Computed values

formula, space group, case, method, remark, result
MgLaAgSi2, "F222, No. 22", -, HISS+SOC, -, cell volume per atom 20.3 Å^3/atom
Al2In2N2PAs, P1, -, AM05, doubtful: it includes the strain energy of another functional's geometry, alloy formation enthalpy from the I-4 parent compounds In4N2PAs and Al4N2PAs -10.41 meV/atom
IrPt, Pm-3m, -, PBEsol, -, cell volume per atom 14.8 Å^3/atom
In2Bi2Se5, "P-3m1, No. 164", -, LDA, -, compression modulus 53 GPa
SrAg4Zn, "P-6m2, No. 187", -, rMS-RPBEl, doubtful, density of electronic states g(E) within roughly 0.4 eV on either side of the Fermi level 0.368 states/eV per atom
Sr2Zn2Al, Immm, -, MS2, -, density of electronic states g(E) within roughly 0.2 eV on either side of the Fermi level 0.576 states/eV per atom
MoCuAl2, P4/mmm, -, r²SCAN, -, total magnetic moment per atom 0.16 Bohr magnetons per atom
Bi4SeTe5, "C2/m, No. 12", -, r²SCAN+D4, -, cell volume per atom 34.4 Å^3/atom
Rb2CdZnAs2, P-6m2, -, PET-MAD-S 1.6+D3(BJ) (machine-learned potential), -, min. optical phonon freq. at Γ (imag. as negative) 46.26 cm⁻¹
NbTa2Mo5, "I4/mmm, No. 139", -, PET-OMAD-S (machine-learned potential), -, min. optical phonon freq. at Γ (imag. as negative) 140.0 cm⁻¹
CoAlCu, "I4mm, No. 107", -, r²SCAN, -, density of electronic states g(E) within roughly 0.2 eV on either side of the Fermi level 0.435 states/eV per atom; avg. Fermi velocity v_F 4.307 10⁵ m/s; shear modulus (VRH average) 86.73 GPa; E_VRH 223.7 GPa; ν_H 0.289; polycrystalline longitudinal elastic wave velocity v_l 6.395 km/s
V2CAsP, "P2/m, No. 10", -, r²SCAN+D3(BJ), -, cell volume per atom 12.1 Å^3/atom
titanium mononitride, "P-62m, No. 189", -, SCAN, -, density of electronic states g(E) within roughly 0.2 eV on either side of the Fermi level 0.823 states/eV per atom
MgCd2Sn, P4/mmm, -, PBEsol, -, compression modulus 54 GPa
SrGaSb, P3m1, -, PBEsol, -, shear modulus (VRH average) 20.23 GPa; E_VRH 52.06 GPa; second-order elastic constant C11 75.55 GPa; second-order elastic constant C12 27.01 GPa; second-order elastic constant C13 30.48 GPa
Sc2AuIn, P4/mmm, at 0.5 GPa, HISS, -, cell volume per atom 20.9 Å^3/atom